formula; space group; system; functional; result
Y2GeAs; Cmcm, No. 63; -; DFT (PBEsol); density of states N(E) averaged over approximately EF ± 0.2 eV 0.334 states/eV per atom
SrLa4Se5; I4/mmm; (001) surface, 15.1 Å film; r2SCAN meta-GGA; density of states N(E) averaged over approximately EF ± 0.2 eV 0.422 states/eV per atom
FeCo4 intermetallic; -; slab cut parallel to the (0001) plane, ~8 Å slab cut parallel to {111} of the cubic parent structure, with Mn occupying the outermost Co sites; rev-vdW-DF2+SOC; "density of states N(E) averaged over approximately EF ± 0.2 eV 0.917 states/eV per atom; highest spin magnetic moment among all atomic sites 3.738 μB; highest atom-resolved orbital moment mL in absolute value 0.066 μB"
RuNi4Al5 intermetallic; C2/m, No. 12; (100) slab, film 11.8 angstroms in thickness; HSE12s; density of states N(E) averaged over approximately EF ± 0.2 eV 0.298 states/eV per atom
magnesium iridium silicide (Mg2IrSi2); P4/mbm, No. 127; (100) slab, film 9.3 angstroms in thickness; MS1; density of states N(E) averaged over approximately EF ± 0.2 eV 0.391 states/eV per atom
Mg2Rh intermetallic; I4/mmm, No. 139; (110) slab, film 4.5 angstroms in thickness; r2SCAN meta-GGA; density of states N(E) averaged over approximately EF ± 0.2 eV 0.676 states/eV per atom
Sr2Ca2Mg intermetallic; I4/mmm, No. 139; (110) slab, film 14.7 angstroms in thickness; optB88-vdW; density of states N(E) averaged over approximately EF ± 0.2 eV 1.049 states/eV per atom
θ-TaN; P-6m2, No. 187; (11-20) slab, film 7.3 angstroms in thickness; r2SCAN meta-GGA; density of states N(E) averaged over approximately EF ± 0.2 eV 0.501 states/eV per atom
vanadium molybdenum oxide (V2MoO6); P42/mnm, No. 136; (001) slab, film 4.1 angstroms in thickness; r2SCAN meta-GGA; density of states N(E) averaged over approximately EF ± 0.2 eV 0.621 states/eV per atom
MoPt3Ni3 intermetallic; P63/m, No. 176; (0001) slab, film 8.6 angstroms in thickness; vdW-DF2; density of states N(E) averaged over approximately EF ± 0.2 eV 1.050 states/eV per atom
Ni2Sn intermetallic; P63/mmc, No. 194; (11-20) slab, film 8.5 angstroms in thickness; HSE06 hybrid DFT; density of states N(E) averaged over approximately EF ± 0.2 eV 0.447 states/eV per atom
HfNbAg intermetallic; P4/nmm, No. 129; (001) slab, film 9.6 angstroms in thickness; DFT (PBEsol); density of states N(E) averaged over approximately EF ± 0.2 eV 1.385 states/eV per atom